Relaxed structures from a DFT study of these cases:
- an O vacancy with added F near the interface of amorphous HfO2 on amorphous SiO2 (model 2)
- an O vacancy near the interface of amorphous HfO2 on amorphous SiO2 (model 2)

They can include metastable forms and reference structures, such as a clean host or a free molecule. Learned potentials proposed many of the starting structures, and made any amorphous part.

A periodic cell (FHf40O150Si35, charge -1), relaxed in r2SCAN:
226
Lattice="11 0 0 0 11 0 0 0 24.807" pbc="T T T"
O 2.557 5.816 0.059
Hf 7.855 1.818 0.236
O 2.452 9.847 0.422
O 7.247 8.057 0.468
O 4.972 9.421 0.523
Hf 1.574 0.752 0.712
O 0.828 7.63 0.711
O 8.91 3.316 0.946
Hf 6.658 4.528 1.087
O 5.349 6.17 1.219
Hf 8.629 9.32 1.226
O 4.53 3.838 1.515
Hf 10.609 4.22 1.512
O 8.259 0.268 1.63
Hf 4.733 1.851 1.562
O 0.42 2.206 1.655
O 6.667 2.499 1.822
Hf 3.392 5.532 1.801
Hf 5.456 8.051 1.879
O 3.413 7.721 2.048
O 1.578 4.535 2.242
Hf 1.589 8.703 2.166
O 0.717 10.663 2.224
O 3.041 1.01 2.362
O 9.949 8.604 2.415
O 7.463 5.255 2.647
O 6.89 9.273 2.856
O 10.274 5.604 2.958
O 5.429 0.583 3.078
Hf 7.418 0.407 3.51
Hf 0.333 1.314 3.501
O 1.175 7.313 3.645
O 5.367 7.267 3.942
O 3.192 5.504 3.955
Hf 10.086 7.433 4.003
Hf 1.116 5.216 4.092
O 2.358 9.64 4.125
Hf 3.651 0.249 4.169
O 9.539 0.754 4.222
O 10.742 3.168 4.199
Hf 7.262 5.564 4.529
O 1.902 1.35 4.739
O 8.201 7.407 4.655
O 7.384 2.024 4.761
O 5.574 4.493 5.031
O 4.246 1.948 5.093
Hf 6.436 8.677 5.052
O 7.819 10.175 5.088
O 10.723 9.083 5.154
O 4.885 9.988 5.264
O 8.412 4.359 5.397
Hf 4.381 6.132 5.473
O 10.845 6.165 5.499
Hf 9.299 2.618 5.614
O 1.64 4.339 5.873
Hf 1.657 8.96 5.876
Hf 5.908 2.66 6.001
O 6.351 6.706 6.122
F 10.885 1.167 6.191
Hf 2.623 2.665 6.204
O 3.024 7.492 6.209
Hf 9.527 10.474 6.206
O 2.702 10.412 6.863
O 5.806 0.933 7.091
O 8.608 1.041 7.114
O 6.25 8.904 7.088
O 4.275 3.302 7.204
O 9.974 3.725 7.264
Hf 0.136 5.407 7.302
O 8.894 8.925 7.44
O 0.27 9.984 7.548
Hf 4.756 10.226 7.529
O 4.402 5.793 7.616
O 7.019 3.285 7.696
O 0.969 7.449 7.747
Hf 7.483 7.35 7.752
O 1.847 2.089 7.876
O 9.408 6.437 8.02
O 1.866 4.999 8.346
Hf 2.916 6.853 8.36
Hf 1.632 0.118 8.686
Hf 7.211 1.218 8.69
Hf 10.416 8.431 8.701
Hf 5.253 4.157 8.789
O 6.983 5.544 8.793
O 3.855 8.637 8.801
Hf 8.694 4.272 8.901
O 3.56 0.459 9.096
O 6.006 10.566 9.128
O 10.697 4.56 9.493
O 7.213 8.072 9.529
O 8.737 2.409 9.647
Hf 1.478 3.361 9.553
O 5.787 2.358 9.678
O 0.45 1.5 9.758
O 3.489 3.457 10.007
O 1.675 9.562 10.12
O 10.193 9.943 10.155
O 7.989 0.109 10.355
O 2.896 6.743 10.425
O 10.72 7.366 10.425
O 5.152 5.318 10.475
Hf 9.788 0.931 10.808
Hf 4.378 1.337 10.772
O 8.628 5.36 10.765
Hf 6.538 9.587 10.794
Hf 6.813 6.449 10.915
Hf 3.471 8.704 10.858
O 5.318 7.944 11.232
O 1.459 4.472 11.288
O 4.581 10.328 11.281
Hf 10.593 5.408 11.382
Hf 3.445 5.003 11.612
O 2.623 1.644 11.738
Hf 0.223 8.957 11.702
O 7.901 8.047 11.841
O 9.966 3.363 11.938
O 5.922 1.284 12.123
O 0.327 0.36 12.213
O 8.614 1.332 12.681
O 2.122 8.95 12.659
O 4.724 3.941 12.784
O 6.507 5.891 12.803
O 0.301 7.023 12.752
Si 1.593 1.151 12.88
O 7.208 10.131 12.878
Si 7.08 0.769 13.038
O 9.789 9.369 13.043
Si 8.917 2.936 13.066
O 7.438 3.52 13.061
Si 8.287 8.858 13.157
O 2.731 5.973 13.257
Si 6.124 4.459 13.396
O 1.134 2.39 13.822
O 0.311 4.888 13.768
Si 1.267 6.237 13.827
O 2.387 0.189 13.93
Si 2.319 9.608 14.155
O 9.653 3.034 14.513
O 7.93 8.152 14.549
O 6.885 1.07 14.599
Si 0.221 3.47 14.561
O 3.688 8.995 14.727
O 6.088 4.467 15.024
O 1.107 9.318 15.214
O 1.285 6.791 15.362
O 8.348 5.771 15.673
O 5.936 9.874 15.748
Si 6.095 0.465 15.854
Si 8.487 7.392 15.859
O 4.606 1.099 15.997
Si 4.627 8.959 16.023
O 0.719 3.801 16.055
O 10.001 7.862 16.063
Si 0.593 8.059 16.116
Si 7.161 4.762 16.182
O 5.123 7.463 16.318
O 7.728 3.384 16.807
O 2.66 2.427 17.065
O 6.94 0.881 17.168
O 7.591 7.787 17.159
O 3.829 9.491 17.32
Si 4.112 1.83 17.364
Si 1.374 3.313 17.436
O 6.397 5.475 17.421
Si 6.169 7.056 17.493
O 0.939 8.239 17.696
Si 6.877 2.396 17.76
O 5.305 2.85 17.784
O 0.192 2.537 18.25
O 1.922 4.484 18.43
O 3.986 0.784 18.59
Si 3.629 10.227 18.744
O 5.565 7.439 18.908
Si 0.857 9.056 19.114
O 7.504 2.347 19.22
O 10.572 10.041 19.229
O 2.106 10.06 19.181
O 9.672 4.337 19.544
Si 10.632 3.019 19.698
O 4.561 9.617 19.901
Si 2.101 4.394 20.053
O 8.217 10.919 20.185
Si 5.229 8.207 20.272
Si 8.189 1.51 20.407
O 9.77 1.897 20.448
O 0.867 8.11 20.431
O 3.555 3.845 20.489
O 7.914 6.229 20.489
O 9.09 8.485 20.526
Si 9.54 10.017 20.479
O 0.94 3.382 20.59
O 1.894 5.828 20.705
Si 9.128 5.201 20.811
O 6.577 8.494 21.088
O 4.294 7.268 21.18
O 10.354 6.083 21.328
Si 7.943 7.667 21.259
Si 0.791 6.793 21.375
O 5.988 4.164 21.566
O 7.363 1.929 21.723
Si 4.417 3.923 21.858
O 10.2 10.409 21.893
O 8.596 4.212 21.972
Si 7.222 3.438 22.326
O 4.324 2.418 22.521
O 3.928 5.224 22.723
Si 4.349 6.821 22.744
O 8.266 7.528 22.837
O 1.098 7.003 22.938
O 3.974 10.699 23.198
O 5.846 6.861 23.317
Si 10.109 10.872 23.446
O 3.576 8.037 23.524
Si 4.342 1.231 23.618
O 8.973 0.996 23.667
O 0.524 0.489 23.896
O 6.927 3.307 23.906
Si 7.292 6.992 24.016
Si 3.743 9.462 24.295
O 9.661 9.647 24.425
Si 1.105 6.428 24.479
O 5.664 1.172 24.601
O 7.764 5.626 24.641
O 3.249 1.701 24.744
O 0.014 5.237 24.709

A periodic cell (FHf40O150Si35, charge -1), relaxed in r2SCAN:
226
Lattice="11 0 0 0 11 0 0 0 24.807" pbc="T T T"
Hf 7.833 1.806 0.221
O 7.235 8.087 0.436
O 2.413 9.852 0.387
O 4.961 9.461 0.497
Hf 1.548 0.747 0.74
O 0.748 7.65 0.731
O 8.913 3.302 0.909
Hf 6.678 4.537 1.068
O 5.36 6.185 1.141
Hf 8.632 9.307 1.226
O 4.546 3.843 1.43
Hf 10.635 4.193 1.433
Hf 4.729 1.853 1.52
O 8.237 0.249 1.621
O 0.389 2.187 1.737
Hf 3.411 5.545 1.654
O 6.662 2.507 1.796
Hf 5.447 8.062 1.839
O 3.409 7.777 1.964
O 1.613 4.493 2.156
Hf 1.595 8.692 2.167
O 0.688 10.633 2.246
O 3.059 0.964 2.31
O 9.797 8.526 2.526
O 7.441 5.271 2.664
O 6.847 9.251 2.865
O 5.426 0.589 3.045
O 10.292 5.449 2.953
Hf 7.404 0.372 3.507
Hf 0.351 1.271 3.588
O 1.103 7.275 3.595
O 3.222 5.732 3.684
O 5.405 7.196 3.876
Hf 1.247 5.203 4.007
Hf 10.022 7.261 4.025
Hf 3.67 0.267 4.141
O 2.331 9.658 4.122
O 9.484 0.84 4.243
O 10.865 3.106 4.486
Hf 7.047 5.581 4.522
O 2.05 1.553 4.624
O 7.33 1.954 4.749
O 8.163 7.296 4.836
O 5.389 4.444 5.009
Hf 6.347 8.637 5.031
O 7.797 10.111 5.068
O 4.362 1.831 5.205
O 10.622 8.747 5.317
O 4.851 9.974 5.253
F 0.393 0.086 5.489
O 8.062 4.249 5.459
O 10.911 5.925 5.472
Hf 4.152 6.022 5.471
Hf 9.228 2.668 5.623
O 2.38 4.553 5.64
Hf 1.588 9.044 5.874
Hf 5.993 2.708 6.027
O 6.128 6.699 6.144
Hf 9.499 10.367 6.142
Hf 2.749 2.702 6.18
O 2.937 7.529 6.215
O 2.694 10.439 6.901
O 8.906 1.097 7.032
O 5.967 0.907 7.089
O 6.21 8.926 7.08
O 4.353 3.18 7.299
O 9.879 3.819 7.25
Hf 10.982 5.553 7.383
O 8.802 8.984 7.502
Hf 4.758 10.278 7.523
O 0.214 10.013 7.635
O 1.694 2.122 7.741
O 4.285 5.726 7.669
Hf 7.378 7.367 7.732
O 7.055 3.254 7.77
O 0.882 7.484 7.807
O 9.317 6.518 8.057
O 1.754 4.993 8.215
Hf 2.854 6.883 8.349
Hf 1.628 0.151 8.682
Hf 7.216 1.232 8.73
Hf 10.332 8.502 8.75
Hf 5.226 4.162 8.83
O 6.93 5.547 8.793
O 3.832 8.647 8.799
Hf 8.642 4.265 8.935
O 3.55 0.543 9.077
O 5.979 10.592 9.152
Hf 1.429 3.398 9.47
O 10.641 4.594 9.497
O 7.131 8.075 9.523
O 5.804 2.355 9.727
O 8.761 2.4 9.659
O 0.467 1.534 9.784
O 3.436 3.478 9.976
O 1.665 9.61 10.145
O 10.167 9.971 10.219
O 7.979 0.119 10.376
O 2.851 6.74 10.407
O 5.118 5.326 10.513
O 10.681 7.392 10.452
Hf 9.795 0.948 10.839
Hf 4.36 1.34 10.797
O 8.584 5.369 10.781
Hf 6.506 9.598 10.807
Hf 6.776 6.461 10.932
Hf 3.442 8.701 10.854
O 1.413 4.481 11.247
O 5.287 7.959 11.269
O 4.539 10.337 11.27
Hf 10.561 5.42 11.398
Hf 3.399 4.992 11.609
Hf 0.214 8.966 11.73
O 2.645 1.666 11.798
O 7.884 8.062 11.83
O 9.935 3.382 11.956
O 5.903 1.266 12.148
O 0.326 0.385 12.243
O 8.601 1.34 12.698
O 2.115 8.951 12.67
O 4.694 3.94 12.783
O 6.484 5.896 12.82
O 0.281 7.029 12.771
Si 1.595 1.169 12.915
O 7.193 10.132 12.893
Si 7.07 0.768 13.058
Si 8.891 2.947 13.085
O 7.408 3.52 13.075
O 9.773 9.373 13.062
Si 8.271 8.86 13.157
O 2.704 5.967 13.251
Si 6.092 4.461 13.403
O 0.292 4.891 13.777
Si 1.248 6.239 13.837
O 1.124 2.401 13.861
O 2.378 0.193 13.959
Si 2.308 9.611 14.164
O 9.633 3.043 14.53
O 7.907 8.138 14.539
O 6.884 1.077 14.618
Si 0.199 3.48 14.584
O 3.674 8.991 14.735
O 6.054 4.463 15.033
O 1.084 9.318 15.206
O 1.283 6.792 15.371
O 8.323 5.762 15.664
Si 8.471 7.382 15.847
O 5.918 9.889 15.75
Si 6.081 0.478 15.868
O 4.597 1.127 16.008
O 9.986 7.845 16.044
Si 4.617 8.966 16.027
O 0.691 3.824 16.078
Si 0.575 8.061 16.109
Si 7.136 4.759 16.184
O 5.116 7.47 16.316
O 7.712 3.385 16.809
O 2.664 2.485 17.081
O 6.923 0.884 17.187
O 7.587 7.785 17.152
O 3.819 9.502 17.323
Si 4.104 1.859 17.375
O 6.381 5.48 17.423
Si 1.361 3.348 17.455
Si 6.162 7.062 17.49
O 0.913 8.263 17.685
Si 6.872 2.4 17.775
O 5.303 2.864 17.809
O 0.199 2.545 18.271
O 1.881 4.533 18.45
O 3.966 0.803 18.59
Si 3.616 10.245 18.742
O 5.562 7.462 18.9
Si 0.838 9.085 19.097
O 7.514 2.351 19.228
O 2.091 10.08 19.171
O 10.559 10.075 19.228
O 9.654 4.338 19.539
Si 10.626 3.031 19.713
O 4.548 9.636 19.9
Si 2.079 4.433 20.072
O 8.215 10.929 20.216
Si 5.222 8.227 20.264
Si 8.19 1.521 20.424
O 0.847 8.129 20.401
O 9.771 1.907 20.47
O 3.539 3.882 20.476
O 7.896 6.242 20.473
O 9.083 8.494 20.504
Si 9.54 10.026 20.488
O 0.924 3.414 20.61
Si 9.109 5.214 20.797
O 1.882 5.856 20.755
O 6.571 8.515 21.078
O 4.291 7.277 21.162
Si 7.935 7.682 21.242
O 10.336 6.098 21.303
Si 0.757 6.835 21.369
O 5.978 4.171 21.551
O 7.357 1.946 21.732
Si 4.405 3.941 21.844
O 10.212 10.386 21.907
O 8.582 4.233 21.967
Si 7.21 3.457 22.323
O 4.295 2.436 22.498
O 3.933 5.239 22.719
Si 4.351 6.836 22.726
O 8.27 7.546 22.819
O 1.01 7.118 22.928
O 3.941 10.716 23.171
O 5.856 6.867 23.283
O 3.584 8.055 23.501
Si 10.106 10.854 23.46
Si 4.299 1.247 23.592
O 8.918 0.928 23.662
O 0.486 0.543 23.917
O 6.921 3.328 23.903
Si 7.294 7.008 23.996
Si 3.723 9.483 24.277
Si 1.034 6.495 24.447
O 9.718 9.621 24.456
O 5.636 1.191 24.563
O 7.784 5.654 24.639
O 3.209 1.711 24.722
O 10.98 5.268 24.651
O 2.499 5.891 24.774

A periodic cell (FHf40O150Si35, charge -1), relaxed in r2SCAN:
226
Lattice="11 0 0 0 11 0 0 0 24.807" pbc="T T T"
O 3.151 1.708 -0.001
Hf 7.748 1.788 0.322
O 4.997 9.371 0.415
O 2.456 9.904 0.447
O 7.285 8.026 0.482
Hf 1.439 0.752 0.66
O 0.771 7.678 0.746
O 8.751 3.356 1.027
Hf 6.652 4.517 1.096
O 5.34 6.188 1.14
Hf 8.63 9.281 1.304
O 4.542 3.875 1.413
Hf 10.556 4.22 1.495
Hf 4.537 1.896 1.646
O 0.317 2.236 1.593
Hf 3.383 5.571 1.627
O 8.256 0.248 1.717
Hf 5.432 8.047 1.843
O 6.543 2.354 1.97
O 3.392 7.785 1.966
O 1.57 4.535 2.153
Hf 1.579 8.743 2.18
O 0.642 10.671 2.187
O 2.759 1.227 2.525
O 9.921 8.544 2.51
O 7.435 5.319 2.639
O 6.886 9.223 2.808
O 5.16 0.304 2.852
O 10.289 5.552 2.982
Hf 7.099 0.357 3.368
Hf 0.642 1.387 3.503
O 3.26 5.698 3.656
O 1.188 7.354 3.707
O 5.442 7.207 3.895
Hf 1.274 5.199 4.033
Hf 10.094 7.331 4.049
O 2.289 9.743 4.144
Hf 3.675 0.297 4.298
O 10.969 3.219 4.284
Hf 7.195 5.567 4.533
O 7.609 1.811 4.636
O 4.549 2.134 4.72
O 10.201 0.757 4.764
O 8.237 7.331 4.808
O 1.974 1.417 4.946
O 7.84 10.165 4.936
O 5.547 4.48 4.955
Hf 6.432 8.626 5.034
O 4.91 9.939 5.172
O 10.65 8.894 5.305
O 8.111 4.097 5.39
Hf 4.258 5.969 5.413
O 10.97 5.987 5.498
Hf 9.44 2.616 5.622
O 2.43 4.527 5.617
Hf 1.634 8.806 5.811
Hf 6.182 2.683 5.881
O 6.252 6.675 6.136
Hf 2.916 2.711 6.213
O 3.004 7.378 6.173
Hf 9.453 10.405 6.175
F 3.716 0.734 6.454
O 6.123 0.908 6.979
O 8.906 1.149 7.078
O 6.228 8.928 7.053
O 4.572 3.175 7.178
O 9.985 3.821 7.201
O 2.565 9.895 7.163
Hf 0.042 5.579 7.412
O 8.795 8.947 7.517
Hf 4.76 10.277 7.547
O 0.074 10.197 7.586
O 7.136 3.293 7.748
O 4.361 5.707 7.652
O 1.797 2.158 7.755
Hf 7.397 7.37 7.758
O 0.924 7.539 7.752
O 9.346 6.505 8.048
O 1.815 5.035 8.224
Hf 2.946 6.89 8.324
Hf 1.63 0.096 8.672
Hf 7.271 1.259 8.675
Hf 10.378 8.551 8.719
Hf 5.321 4.166 8.786
O 6.982 5.555 8.808
Hf 8.689 4.277 8.915
O 4.011 8.573 8.861
O 3.558 0.502 9.058
O 6 10.642 9.124
Hf 1.478 3.383 9.448
O 10.69 4.597 9.468
O 7.085 8.085 9.531
O 5.838 2.359 9.681
O 8.801 2.425 9.66
O 0.493 1.538 9.766
O 3.486 3.466 9.93
O 1.691 9.556 10.087
O 10.211 9.982 10.209
O 8.019 0.12 10.336
O 2.887 6.72 10.391
O 10.711 7.403 10.405
O 5.164 5.323 10.495
Hf 4.393 1.34 10.744
Hf 9.826 0.962 10.821
O 8.627 5.373 10.769
Hf 6.525 9.626 10.79
Hf 6.807 6.467 10.944
Hf 3.501 8.662 10.866
O 1.452 4.464 11.234
O 4.561 10.336 11.239
Hf 10.603 5.415 11.373
O 5.327 7.965 11.354
Hf 3.438 4.979 11.58
Hf 0.242 8.954 11.706
O 2.691 1.674 11.78
O 7.936 8.072 11.805
O 9.969 3.395 11.952
O 5.946 1.254 12.09
O 0.362 0.406 12.224
O 8.634 1.344 12.688
O 0.318 7.018 12.732
O 2.127 8.96 12.658
O 4.731 3.936 12.765
O 6.534 5.887 12.826
Si 1.633 1.185 12.896
O 7.234 10.14 12.872
Si 7.098 0.776 13.031
Si 8.926 2.95 13.079
O 7.436 3.507 13.079
Si 8.309 8.866 13.136
O 9.816 9.37 13.052
O 2.743 5.967 13.224
Si 6.122 4.454 13.397
O 0.331 4.897 13.775
Si 1.289 6.241 13.812
O 2.406 0.202 13.944
O 1.169 2.414 13.856
Si 2.318 9.622 14.152
O 9.67 3.042 14.522
O 7.932 8.146 14.517
O 6.872 1.082 14.588
Si 0.235 3.487 14.581
O 3.679 8.991 14.722
O 6.066 4.457 15.026
O 1.097 9.337 15.203
O 1.315 6.814 15.341
O 8.333 5.765 15.65
O 5.92 9.893 15.74
Si 6.078 0.484 15.844
Si 8.485 7.385 15.826
O 4.592 1.127 15.993
O 10.004 7.838 16.024
Si 4.618 8.969 16.015
O 0.7 3.838 16.084
Si 0.591 8.068 16.092
Si 7.147 4.763 16.174
O 5.123 7.474 16.303
O 7.72 3.391 16.807
O 2.663 2.5 17.07
O 7.598 7.791 17.13
O 6.924 0.894 17.16
O 3.813 9.5 17.309
Si 4.096 1.859 17.359
O 6.393 5.487 17.412
Si 1.361 3.352 17.463
Si 6.173 7.07 17.473
O 0.912 8.259 17.677
Si 6.865 2.405 17.758
O 5.296 2.863 17.794
O 0.197 2.537 18.267
O 1.878 4.518 18.487
O 3.938 0.803 18.573
Si 3.61 10.241 18.73
O 5.57 7.467 18.884
Si 0.832 9.06 19.102
O 7.485 2.355 19.221
O 2.094 10.045 19.187
O 10.556 10.054 19.246
O 9.628 4.301 19.549
Si 10.608 2.999 19.71
O 4.567 9.651 19.878
Si 2.058 4.406 20.11
O 8.169 10.903 20.127
Si 5.222 8.234 20.245
Si 8.162 1.489 20.39
O 9.749 1.861 20.442
O 0.825 8.09 20.398
O 3.518 3.863 20.534
O 7.859 6.194 20.495
O 9.054 8.452 20.47
Si 9.478 9.994 20.456
O 0.899 3.378 20.623
Si 9.077 5.167 20.811
O 1.853 5.82 20.816
O 4.27 7.297 21.139
O 6.566 8.501 21.072
Si 7.916 7.647 21.239
O 10.298 6.066 21.303
Si 0.714 6.811 21.383
O 5.971 4.128 21.594
O 7.35 1.889 21.721
Si 4.394 3.952 21.894
O 10.043 10.376 21.916
O 8.57 4.176 21.984
Si 7.204 3.389 22.345
O 4.254 2.475 22.605
O 3.949 5.28 22.734
Si 4.315 6.888 22.713
O 8.25 7.52 22.818
O 0.919 7.118 22.946
O 3.912 10.757 23.206
O 5.799 7.002 23.304
O 3.481 8.09 23.456
Si 9.995 10.838 23.467
Si 4.271 1.27 23.677
O 0.423 0.487 23.84
O 8.855 0.947 23.761
O 6.897 3.238 23.923
Si 7.254 7.011 23.994
Si 3.714 9.486 24.272
Si 0.98 6.502 24.465
O 9.634 9.619 24.48
O 7.648 5.592 24.562
O 5.553 1.207 24.701
O 10.89 5.31 24.721
O 2.442 5.873 24.748

A periodic cell (FHf40O150Si35, charge -1), relaxed in r2SCAN:
226
Lattice="11 0 0 0 11 0 0 0 24.807" pbc="T T T"
Hf 7.743 1.766 0.322
O 7.333 8.049 0.437
O 5.023 9.379 0.43
O 2.479 9.866 0.39
Hf 1.478 0.748 0.596
O 0.817 7.606 0.68
O 8.818 3.298 0.952
Hf 6.637 4.529 1.018
O 5.355 6.188 1.118
Hf 8.671 9.317 1.292
O 4.482 3.925 1.373
Hf 10.569 4.178 1.383
Hf 4.533 1.947 1.489
O 0.336 2.203 1.508
O 8.186 0.259 1.748
Hf 3.384 5.58 1.746
O 6.498 2.524 1.798
Hf 5.514 8.02 1.835
O 3.434 7.739 1.993
Hf 1.618 8.725 2.05
O 1.56 4.482 2.125
O 0.709 10.654 2.163
O 2.779 1.263 2.446
O 10.055 8.57 2.428
O 5.185 0.425 2.641
O 7.465 5.197 2.599
O 7.048 9.163 2.732
O 10.325 5.511 2.902
Hf 0.61 1.356 3.422
Hf 6.993 0.149 3.481
O 1.255 7.322 3.644
O 3.191 5.43 3.831
O 5.649 7.191 3.787
Hf 10.107 7.267 3.896
Hf 1.192 4.94 4.031
O 2.493 9.574 4.041
Hf 3.749 0.237 4.162
O 10.878 3.182 4.192
Hf 7.073 5.576 4.448
O 8.273 7.281 4.499
O 5.404 10.108 4.636
O 10.188 0.763 4.743
O 7.535 1.685 4.677
O 1.932 1.27 4.837
O 4.553 2.015 4.829
O 5.493 4.47 4.996
Hf 6.567 8.512 5.019
O 8.021 10.009 4.982
O 8.002 4.013 5.308
O 10.733 8.821 5.298
O 0.016 6.004 5.441
Hf 1.685 8.375 5.382
Hf 9.375 2.609 5.588
O 2.173 3.929 5.598
Hf 3.801 5.129 5.814
Hf 6.18 2.675 5.854
O 2.746 6.818 6.094
O 6.633 6.693 6.199
Hf 9.574 10.412 6.159
O 3.557 0.208 6.341
Hf 2.9 2.121 6.38
F 2.864 9.031 7.037
O 6.077 8.96 7.023
O 6.006 0.983 7.103
O 8.888 1.145 7.076
O 4.383 3.386 7.093
O 9.913 3.878 7.169
Hf 0.031 5.62 7.37
O 8.823 9.024 7.576
O 0.258 10.256 7.622
Hf 4.724 10.303 7.709
O 7.062 3.359 7.767
O 4.407 5.847 7.783
O 0.879 7.529 7.82
Hf 7.402 7.458 7.844
O 1.643 2.042 7.901
O 1.828 5.057 8.113
O 9.327 6.547 8.056
Hf 2.951 7.097 8.296
Hf 7.243 1.328 8.717
Hf 10.426 8.595 8.724
Hf 5.292 4.238 8.823
Hf 8.66 4.37 8.888
O 6.973 5.628 8.885
Hf 1.298 0.203 9.063
O 3.337 0.438 9.081
O 4.067 8.646 9.061
O 5.852 10.846 9.337
Hf 1.47 3.52 9.414
O 10.678 4.712 9.45
O 6.953 8.192 9.612
O 5.768 2.419 9.688
O 8.728 2.515 9.689
O 3.454 3.548 9.911
O 0.386 1.782 9.962
O 10.415 10.251 10.11
O 1.714 9.466 10.202
O 2.863 6.707 10.341
O 8.035 0.126 10.351
O 10.577 7.556 10.456
O 5.174 5.337 10.558
Hf 4.382 1.249 10.68
O 8.622 5.429 10.797
Hf 9.723 1.106 10.919
Hf 6.45 9.669 10.916
Hf 6.799 6.517 10.998
Hf 3.478 8.586 11.04
O 1.413 4.503 11.241
Hf 10.571 5.476 11.382
O 4.47 10.31 11.368
O 5.315 7.968 11.531
Hf 3.422 4.991 11.58
Hf 0.238 9.065 11.748
O 2.721 1.64 11.764
O 7.92 8.131 11.847
O 5.963 1.219 12.033
O 9.896 3.429 11.983
O 0.38 0.42 12.246
O 0.285 7.094 12.718
O 8.601 1.387 12.775
O 4.691 4.006 12.832
O 2.076 8.995 12.771
Si 1.652 1.215 12.898
O 6.568 5.91 12.873
O 7.202 10.175 12.952
Si 7.055 0.815 13.074
O 9.778 9.489 13.052
Si 8.886 3.007 13.151
O 7.381 3.515 13.169
O 2.723 6.076 13.169
Si 8.3 8.915 13.18
Si 6.088 4.507 13.459
O 0.323 4.972 13.746
O 1.177 2.495 13.78
Si 1.275 6.328 13.788
O 2.39 0.267 14.001
Si 2.292 9.691 14.245
Si 0.26 3.553 14.546
O 6.775 1.149 14.607
O 9.691 3.108 14.556
O 7.968 8.175 14.555
O 3.652 9.046 14.8
O 6.023 4.539 15.085
O 1.319 6.888 15.317
O 1.073 9.417 15.296
O 8.328 5.793 15.684
O 5.935 9.901 15.753
Si 6.051 0.493 15.879
Si 8.496 7.41 15.871
O 4.555 1.09 16.049
O 0.777 3.894 16.028
O 10.016 7.851 16.08
Si 0.598 8.104 16.136
Si 4.628 8.992 16.067
Si 7.134 4.805 16.215
O 5.131 7.492 16.332
O 7.702 3.413 16.798
O 2.641 2.455 17.087
O 6.921 0.915 17.171
O 7.603 7.827 17.162
Si 4.085 1.857 17.403
Si 1.372 3.376 17.425
O 3.869 9.525 17.383
O 6.411 5.522 17.474
Si 6.181 7.104 17.512
O 0.952 8.249 17.714
Si 6.855 2.43 17.761
O 5.283 2.884 17.784
O 0.167 2.603 18.2
O 1.917 4.541 18.422
O 3.968 0.83 18.645
Si 3.628 10.268 18.797
O 5.578 7.534 18.908
Si 0.85 9.085 19.119
O 7.482 2.396 19.218
O 2.096 10.09 19.196
O 10.565 10.07 19.214
O 9.641 4.35 19.526
Si 10.614 3.043 19.665
Si 2.092 4.424 20.045
O 4.543 9.666 19.97
O 8.181 10.936 20.076
Si 5.231 8.253 20.295
Si 8.181 1.518 20.367
O 9.767 1.894 20.393
O 0.843 8.137 20.428
O 9.047 8.479 20.418
Si 9.48 10.018 20.418
O 3.549 3.877 20.465
O 7.876 6.224 20.488
O 0.927 3.401 20.554
O 1.881 5.85 20.714
Si 9.098 5.202 20.802
O 6.58 8.531 21.107
O 4.311 7.263 21.158
Si 7.937 7.676 21.23
O 10.33 6.094 21.291
Si 0.761 6.813 21.356
O 5.998 4.118 21.542
O 7.387 1.901 21.708
Si 4.423 3.922 21.831
O 10.042 10.397 21.876
O 8.595 4.197 21.961
Si 7.23 3.405 22.326
O 4.274 2.414 22.474
O 3.968 5.224 22.708
Si 4.378 6.822 22.726
O 8.311 7.545 22.796
O 1.051 7.052 22.912
O 3.948 10.688 23.141
O 5.881 6.905 23.277
Si 10.006 10.86 23.431
O 3.564 8.026 23.483
Si 4.295 1.221 23.562
O 8.864 0.956 23.732
O 0.45 0.495 23.784
O 6.91 3.273 23.895
Si 7.337 7.004 23.978
Si 3.775 9.45 24.249
Si 1.082 6.418 24.421
O 9.675 9.645 24.452
O 5.569 1.201 24.58
O 10.975 5.236 24.611
O 7.776 5.611 24.57
O 3.153 1.679 24.666
O 2.527 5.816 24.796
